crystal, space group, theory, result
Cu3CdCl8, C2/m, r²SCAN+rVV10, calculated band gap 0.7 eV
CrTeI, P3m1, r²SCAN+rVV10, net magnetic moment μ 1.0 μB per atom
barium calcium manganese telluride (BaCaMnTe3), Cmcm, r²SCAN+rVV10, separation of the two highest valence bands in the VBM spin channel 0.00 eV
LaAsSe, Cmce, r²SCAN+rVV10, absorption cross section per unit volume of a small sphere in water from 400 to 700 nm 11 μm²/μm³; absorption cross section per unit volume of a small sphere in water from 700 to 1350 nm 3.7 μm²/μm³
scheelite-type SrZnF4, -, DFT-r2SCAN, r2SCAN gap without SOC 5.92 eV
PrPt2B2C, I4/mmm, DFT-r2SCAN, stiffness coefficient c11 290 GPa; stiffness coefficient c12 186 GPa; stiffness coefficient c13 142 GPa; stiffness coefficient c33 343 GPa; stiffness coefficient c44 74.1 GPa; stiffness coefficient c66 151 GPa
Mn2Pd3Cu2, C2/m, DFT-r2SCAN, cell volume per atom 14 Å3/atom
Y3Ag2In3 intermetallic, P-62m, DFT-r2SCAN, yttrium electric field gradient (Vzz) -4.04 ×10²¹ V/m²; EFG asymmetry parameter η at the Y site 0.87; silver electric field gradient (Vzz) 2.69 ×10²¹ V/m²; EFG asymmetry parameter η at the Ag site 0.00; indium electric field gradient (Vzz) -10.0 ×10²¹ V/m²; EFG asymmetry parameter η at the In site 0.12
chromium niobium oxide (CrNb2O6), C2/m, r²SCAN+U, hull distance 60 meV/atom; crystallographic density Dx 4.94 g/cm³
calcium gallium neptunium chloride (CaGaNpCl6), P-31c, r²SCAN+U, closest Ca–Cl contact distance 2.74 angstrom; closest Np–Cl contact distance 2.77 angstrom; closest Ga–Cl contact distance 3.05 angstrom
TaNb5Ru4 intermetallic, C2/m, DFT-r2SCAN, stiffness coefficient c11 360 GPa; stiffness coefficient c12 182 GPa; stiffness coefficient c13 183 GPa; stiffness coefficient c22 348 GPa; stiffness coefficient c23 192 GPa; stiffness coefficient c33 339 GPa
TiPd8Zn2 intermetallic, C2/m, DFT-r2SCAN, plasma energy ħω_p 3.04 eV; rms electron group velocity at EF 2.95 ×10⁵ m/s; ρ0λ product 18.9 ×10⁻¹⁶ Ω m²; lowest plasma frequency ωp 2.42 eV; maximum plasma frequency 3.58 eV; resistivity–mean free path product along the best axis 15.3 ×10⁻¹⁶ Ω m²
barium lutetium manganese oxide (Ba4LuMn3O12), R-3m, r²SCAN+U, net magnetic moment μ 0.1 μB per atom
Ga2TeSeS, Cc, r²SCAN+rVV10, average QTAIM atomic volume of Ga 14.9 Å3; average QTAIM atomic volume of Te 38.1 Å3; average QTAIM atomic volume of Se 30.3 Å3; average QTAIM atomic volume of S 28.1 Å3
strontium iron ruthenium oxide (Sr2FeRuO6), Fm-3m, r²SCAN+U, maximum integrated spin magnetization within an atomic sphere 3.92 μB
Ca2SnSe3, P-3m1, r²SCAN+rVV10, calculated smallest same-k valence-to-conduction gap with SOC 1.55 eV